Al2SeS, neutral antisite aluminum on the selenium sublattice (Al_Se) in a sheet, 36-atom cell
functional: PBEsol
total spin moment per cell: 1 Bohr magnetons
maximum site-projected spin moment: 0.061 Bohr magnetons

TiHfS4 in P3m1, indium at the titanium position (In_Ti), 1 in 4
functional: vdW-DF-cx
remark: doubtful
total spin moment per cell: 0.146 Bohr magnetons
maximum site-projected spin moment: 0.016 Bohr magnetons

half-Heusler BiNiY in F-43m, neutral boron interstitial (B_i), 24-atom cell
functional: PBEsol
remark: doubtful
total spin moment per cell: 0.407 Bohr magnetons
maximum site-projected spin moment: 0.080 Bohr magnetons

GeAsSe, Ga substituting for Ge (site 2 of 2) in a sheet, 1 in 8
functional: HSE03
remark: doubtful
total spin moment per cell: 1 Bohr magnetons

Li6Cl5Br in P2/m, neutral missing chlorine atom (v_Cl) (site 2 of 3), 24-atom cell
functional: PBE+D3(BJ)
total spin moment per cell: 1 Bohr magnetons
maximum site-projected spin moment: 0.251 Bohr magnetons

Al3Ga4Sb7 in R3m, neutral antisite antimony on the gallium sublattice (Sb_Ga) (site 4 of 4), 42-atom cell
functional: r2SCAN+rVV10
remark: doubtful
total spin moment per cell: 0.222 Bohr magnetons
maximum site-projected spin moment: 0.023 Bohr magnetons

Al4InSb5 in Cm, neutral missing aluminum atom (v_Al) (site 4 of 4), 30-atom cell
functional: HSEsol
remark: doubtful
total spin moment per cell: 0.500 Bohr magnetons
maximum site-projected spin moment: 0.056 Bohr magnetons

phenacite-type germanium nitride, bismuth at the germanium position (Bi_Ge), 1 in 12
functional: LAK
remark: doubtful: the moment doesn't fit the electron count, so bands are partly filled on this k-mesh
total spin moment per cell: 0.500 Bohr magnetons
maximum site-projected spin moment: 0.103 Bohr magnetons

beta-yttrium disilicate, neutral native yttrium interstitial (Y_i), 33-atom cell
functional: revPBE
total spin moment per cell: 1 Bohr magnetons
maximum site-projected spin moment: 0.173 Bohr magnetons

AlSb in P3m1, Sn substituting for Al, 1 in 18
functional: HSE06+D3(BJ)
remark: doubtful
total spin moment per cell: 1 Bohr magnetons

layered lithium cobalt oxide, neutral missing cobalt atom (v_Co), 28-atom cell
functional: r2SCAN+rVV10
total spin moment per cell: 3 Bohr magnetons
maximum site-projected spin moment: 0.326 Bohr magnetons

Ti2FeMnO6 in R3, vanadium at the titanium position (site 2 of 2), 1 in 8
functional: PBEsol
remark: not the ground state; doubtful
total spin moment per cell: 35 Bohr magnetons
maximum site-projected spin moment: 3.790 Bohr magnetons

AlBAsSb in R3m, neutral H interstitial, 28-atom cell
functional: r2SCAN
total spin moment per cell: 1 Bohr magnetons
maximum site-projected spin moment: 0.269 Bohr magnetons

Sc2YN3 in Immm, carbon at the nitrogen position (C_N) (site 2 of 2), 16.7% C
functional: vdW-DF2
remark: doubtful
total spin moment per cell: 0.192 Bohr magnetons
maximum site-projected spin moment: 0.089 Bohr magnetons

Zn3Cd2S5 in Cm, neutral missing zinc atom (v_Zn) (site 3 of 3), 30-atom cell
functional: LDA
remark: doubtful
total spin moment per cell: 0.467 Bohr magnetons
maximum site-projected spin moment: 0.073 Bohr magnetons

Ga5InP5As in P3m1, titanium at the gallium position (Ti_Ga) (site 4 of 5), 5% Ti
functional: RPBE
total spin moment per cell: 1 Bohr magnetons
maximum site-projected spin moment: 0.830 Bohr magnetons

zinc-blende zirconium carbide, neutral missing zirconium atom (v_Zr), 32-atom cell
functional: PBEsol
remark: doubtful: the moment doesn't fit the electron count, so bands are partly filled on this k-mesh
total spin moment per cell: 2.121 Bohr magnetons
maximum site-projected spin moment: 0.334 Bohr magnetons

ZnCdMg2O4 in P4/mmm, neutral fluorine interstitial (F_i), 32-atom cell
functional: HSE03
remark: doubtful
total spin moment per cell: 1 Bohr magnetons

AlInSc3N5 in R3m, neutral missing scandium atom (v_Sc) (site 3 of 3), 30-atom cell
functional: r2SCAN
remark: doubtful: the moment doesn't fit the electron count, so bands are partly filled on this k-mesh
total spin moment per cell: 0.751 Bohr magnetons
maximum site-projected spin moment: 0.087 Bohr magnetons

GeSi2N4 in Cc, neutral missing silicon atom (v_Si) (site 1 of 2), 28-atom cell
functional: PBEsol
total spin moment per cell: 4 Bohr magnetons

SnMg4SiO8 in F-43m, phosphorus at the oxygen position (P_O) (next to 1 Si), 12.5% P
functional: PBE
total spin moment per cell: 0.976 Bohr magnetons
maximum site-projected spin moment: 0.341 Bohr magnetons

TiCuAl in P3m1, neutral Cu-on-Ti antisite, 27-atom cell
functional: r2SCAN
remark: doubtful: the moment doesn't fit the electron count, so bands are partly filled on this k-mesh
total spin moment per cell: 0.780 Bohr magnetons
maximum site-projected spin moment: 0.203 Bohr magnetons

epsilon-gallium selenide, neutral missing gallium atom (v_Ga) (site 2 of 2), under -0.75% of biaxial strain in the (0001) plane, 32-atom cell
functional: PBE+D3(BJ)
remark: doubtful
total spin moment per cell: 0.444 Bohr magnetons
maximum site-projected spin moment: 0.026 Bohr magnetons

Ba2AlTaO6 in P4/mmm, Pb substituting for Al, 1 in 4
functional: PBEsol
remark: doubtful: the moment doesn't fit the electron count, so bands are partly filled on this k-mesh
total spin moment per cell: 0.835 Bohr magnetons
maximum site-projected spin moment: 0.188 Bohr magnetons